First-principles data

Compound  Symmetry  Case  Functional  Remark  Result
bare W(110)  -  reaction C5HF6O2* + H2O → Hhfac + OH* at a full inhibitor layer of hexafluoroacetylacetone (enol) (bound by Hhfac → C5HO2F6* + ½ H2; 2.0 per nm²), 1.48 nm² cell  optB88-vdW//r²SCAN+rVV10  r2SCAN+rVV10 missed its lab check on layers' densities and losses  Ea from the adsorbed state 0.64 eV; ΔE‡ relative to the separated reactants -0.39 eV; ΔE_rxn (separated reactants → adsorbed products) -0.57 eV; energy of the separated products relative to the separated reactants 2.67 eV; desorption energy of the gaseous by-product 3.24 eV
host Al-O bond close to the interface of an amorphous Al2O3 film on amorphous SiO2  -  0.6 Å into the amorphous Al2O3 from interface 1, total charge 0, reaction: Al-O + H2O → Al-OH + H-O  RPBE  one path at one site in one model; the bonds that change differ from those named; an end point may not be fully relaxed; more than one step, with one saddle converged; not checked against measurements  transition-state energy relative to the isolated neutral site and gas-phase H2O 1.00 eV
a-Si3N4 with 4.3 NH2/nm² and 4.3 NH/nm²  -  reaction [C5H9O2]* + Ru(EtCp)2 → EtCp* + [C5H9O2]Ru(EtCp) (Ru(EtCp)2 = bis(ethylcyclopentadienyl)ruthenium) at a full inhibitor layer of pivalic acid (bound by tBuCOOH + NH2* → C5H9O2* + NH3; 3.4 per nm²), less one molecule per cell,, 1.16 nm² surface unit cell, gas-phase pressure of 10 Pa  transition-state theory on HSE06-D3(BJ)//r²SCAN+rVV10  not checked against measurements; from a constrained structure, not a true saddle; its edge-sharing tetrahedra may be unusually reactive; one patch of a glass that a learned potential made; the slab has a lower form; with estimated vibrations  log10(k/s⁻¹) from the adsorbed state at 250 °C -50.0
homonuclear pair of neutral rubidium atoms in isolation  -  collision: head-on, energy: CM frame, electronic state: lowest found  scalar-relativistic Hartree-Fock  not checked against measurements  closest-approach distance at 1 eV 3.009 angstrom; closest-approach distance at 3 eV 2.453 angstrom; closest-approach distance at 10 eV 1.987 angstrom; closest-approach distance at 30 eV 1.607 angstrom; closest-approach distance at 100 eV 1.212 angstrom; closest-approach distance at 300 eV 0.899 angstrom
monoclinic HfO2  P21/c  interstitial Hf, charge -1, spin 1/2, about C1 symmetry, nucleus: Hf with 7 O at 2.12 to 2.28 Å and 1 Hf at 2.65 Å, 2.65 Å from the atom with the most spin  r²SCAN on HSE06 geometries  -  Voronoi spin population of the atom 0.221 electrons
fcc Cu  -  relaxed using the r2SCAN functional  LAK  -  ballistic-limit conductance per cross-sectional area, current crossing the (001) plane 1.10 ×10¹⁵ S/m²; ballistic-limit conductance per cross-sectional area, current crossing the (110) plane 1.17 ×10¹⁵ S/m²; ballistic-limit conductance per cross-sectional area, current crossing the (111) plane 1.12 ×10¹⁵ S/m²
diamond cubic Si  Fd-3m  (B_Si–Ni_i) defect complex, charge state -1, C_3v symmetry  HSE06 at r²SCAN's lattice  further local modes may be missing  defect bond length d_B-Ni from a single-k-point calculation in the 64-site supercell 2.006 angstrom
wurtzite ZnO(0001) with a bridging hydroxyl coverage of 5.6 OH/nm²  -  reaction O-ZnEt* + O3 → O-Zn(OOOEt)* (oxidant's insertion; following O-H* + ZnEt2 → O-ZnEt* + C2H6; the grafted Zn is bonded to one O and one OH of the surface), 1.08 nm² simulation cell  rev-vdW-DF2//r²SCAN+rVV10  not checked against measurements; one determinant describes ozone poorly; the polar slab has an unscreened field  ΔETS with reactants at infinite separation as reference -0.91 eV; reverse barrier 1.92 eV
bare α-Al2O3(0001)  -  C atom (bonded to H, 2 C and Mg; C-C 1.41 to 1.42 Å, C-Mg 2.46 Å; one of 2 alike) of intact adsorbed MgCp2, coverage 0.73 per nm²  r²SCAN ΔSCF on r²SCAN+rVV10 geometries  not checked against measurements; partly dissociated, with a bond stretched by over 18%  C 1s CLS (zero at C attached to H, 2 C and Mg in gas-phase Mg(Cp)2) -0.66 eV; initial-state part of the C 1s shift (relative to C bonded to H, 2 C and Mg in gaseous MgCp2) 0.22 eV; final-state (screening) part of the C 1s shift (relative to C bonded to H, 2 C and Mg in gaseous MgCp2) -0.88 eV
ferroelectric orthorhombic ZrO2  -  Ir_Zr, chemical potentials referenced to the elemental phases  HSE06 hybrid DFT  a hybrid suits this metal reservoir poorly; not checked against measurements  midgap formation energy 9.80 eV; q minimizing the formation energy E_f(q) at EF = Eg/2 above the VBM -1 e; charge-state +3 formation energy (EF at the VB maximum) 6.90 eV; charge-state +2 formation energy (EF at the VB maximum) 6.93 eV; charge-state +1 formation energy (EF at the VB maximum) 8.08 eV; charge-state 0 formation energy (EF at the VB maximum) 9.93 eV
amorphous Si2N2O with 1.7 NH2, 3.4 OH and 3.4 NH per nm²  -  reaction O-H* + SiCl4 → O-SiCl3* + HCl, 1.18 nm² cell, gas at 10 Pa  transition-state theory on optB88-vdW//r²SCAN+rVV10  r2SCAN+rVV10 missed its lab check on sticking probabilities; its edge-sharing tetrahedra may be unusually reactive; one patch of a glass that a learned potential made; the slab has a lower form; with estimated vibrations  log10 of the site-normalized net reaction rate in s⁻¹ at 150 °C, with competing channels neglected -0.6; log10 of the site-normalized net reaction rate in s⁻¹ at 250 °C, with competing channels neglected -0.6; log10 of the site-normalized net reaction rate in s⁻¹ at 350 °C, with competing channels neglected -0.6; log10 of the site-normalized net reaction rate in s⁻¹ at 450 °C, with competing channels neglected -0.5
α-cristobalite SiO2(101) with single silanols (one OH per surface Si) at 4.9 per nm²  -  reaction O-H* + VOCl3 → O-VOCl2* + HCl (first ligand exchange), 1.63 nm² simulation cell  transition-state theory on rev-vdW-DF2//r²SCAN+rVV10  r2SCAN+rVV10 missed its lab check on barriers  log10(rate/s⁻¹) per free site from the gas at 1 Torr, 100 °C -2.2; log10(rate/s⁻¹) per free site from the gas at 1 Torr, 200 °C -1.7; log10(rate/s⁻¹) per free site from the gas at 1 Torr, 300 °C -1.4; log10(rate/s⁻¹) per free site from the gas at 1 Torr, 400 °C -1.2; log10 k_ads→TS (k in s⁻¹) at 100 °C 5.9; log10 k_ads→TS (k in s⁻¹) at 200 °C 7.2
C5H5* → cyclo[CCHCHCHCH]* + H* on Al/Sc-terminated Al3Sc(111)  -  -  RPBE//rev-vdW-DF2  not checked against measurements  ΔrE for separately adsorbed species 0.31 eV
amorphous Ga-Zn oxide (Ga:Zn = 1:5)  -  Ga atom (bonded to 4 O; 3.37 Å from the defect) at interstitial H (charge -1; as H on metal; nearest metals Zn at 1.6 Å, Zn at 2.7 Å, Zn at 2.8 Å, Zn at 3.0 Å and Zn at 3.2 Å)  r2SCAN meta-GGA  not checked against measurements; a learned potential made the glass; usually not the lowest form at this charge; includes a lasting rearrangement of the glass; without the cell's charged background, about 0.2 eV higher per unit of positive charge; with the core hole its sign may differ  initial-state ΔBE(Ga 1s) vs. the Ga mean in the defect-free film 0.18 eV; initial-state ΔBE(Ga 1s) vs. the same atom without the defect 0.07 eV
zinc-blende GaAs  -  W_Ga  DD-RSH-CAM  spin-orbit coupling matters here, and is left out; less sure for a partly filled d or f shell  trap level Et − Ev (0/+1) 0.90 eV; trap depth Ec − Et (0/+1) 0.67 eV; trap level Et − Ev (−1/0) 1.40 eV; trap depth Ec − Et (−1/0) 0.18 eV
amorphous InGaZnO4 with 6.9×10¹⁴ OH/cm²  -  reaction BuSH → SBu* + H* (by S-H scission; BuSH = butanethiol), 1.16 nm² periodic slab model  ωB97M-V//r²SCAN+rVV10  r2SCAN+rVV10 missed its lab check on barriers; a lower path may exist; one patch of a glass that a learned potential made; the slab has a lower form  Ea from the adsorbed state 0.62 eV; ΔE‡ relative to the separated reactants -0.33 eV
β-Ga2O3  C2/m  Pt on Ga's site, on the Ga site with 6 O neighbours at a mean 2.00 Å, net spin 1 μB at charge 0 and 0 μB at charge -1  r2SCAN meta-GGA  one charge would lose its carrier to a band; the host also self-traps holes; such values missed their lab check  0 K emission peak width (FWHM) for capture of a VBM hole by the -1 charge state 0.54 eV
reactant complex (RC) for the abstraction ZrCl4(g) + SiCl3(g) → ZrCl3(g) + SiCl4(g)  -  spin-1/2 state  PBE0-D3(BJ)//ωB97X-D3(BJ)  not checked against measurements  H(298 K) − ΣH(free reactants, 298 K) -25.6 kJ/mol
gaseous WO2(NH2)2  -  -  PBE0-D3(BJ)  -  μ 4.36 D; orbital energy of the HOMO -7.86 eV; calculated E_gap (HOMO-LUMO) 6.67 eV; zero-point vibrational energy 150.2 kJ/mol; standard absolute molar entropy, 298 K 348 J/(mol K); wavenumber of the strongest IR-active mode in the harmonic approximation 405 cm⁻¹
a-In-Ga-O (cation ratio In:Ga = 1:5)  -  H atom (of a hydroxyl; nearest O at 0.973 and 2.01 Å; its O has Ga at 1.98 Å (which has 5 O), Ga at 2.24 Å (5 O), In at 2.27 Å (6 O)) at interstitial H (charge -1; as a hydroxyl; nearest metals Ga at 2.5 Å, In at 2.5 Å, Ga at 2.5 Å, Ga at 2.8 Å and In at 2.9 Å)  r2SCAN meta-GGA  such values missed their lab check, which had only other elements; a learned potential made the glass; metals trap two of the electrons, and in HSE06 such forms are almost never as stable as charge +1  nuclear quadrupole coupling constant C_Q of ²H 0.267 MHz; η (EFG) 0.04
MeOH adsorbed on fluorinated rutile TiO2(110), with 5.2 terminal F and 5.2 bridging F per nm²  -  associative (non-dissociative) adsorption at 0.87 nm⁻²  r²SCAN+rVV10  not checked against measurements; depends on the slab's thickness; the surface is metastable, as it has a lower form  adsorbate binding energy Eb (more negative = stronger binding) -0.60 eV
F atom elimination from InHF upon gas-phase electron capture to leave the InH⁻ anion  -  -  PBE0-D3(BJ)//ωB97X-D3(BJ)  not checked against measurements  thermochemical threshold Eth(0 K) 3.19 eV
(Mg, Ti)-codoped w-AlN with Mg on 25% and Ti on 25% of cation sites  -  stress-free, Al24Mg12Ti12N48 SQS supercell, one configuration  GGA-PBEsol  -  static k value perpendicular to the c-axis at fixed strain 10.51; ε∥(0) for E ∥ c at fixed strain 13.41
w-Al0.83Sc0.17N with mutually compensating cation and nitrogen vacancies (2.08% and 2.08% of the respective sublattices)  -  stress-free, Al39Sc8N47 SQS supercell, one configuration  r²SCAN+rVV10  -  longitudinal bulk acoustic wave velocity along the c axis, open circuit 9.42 km/s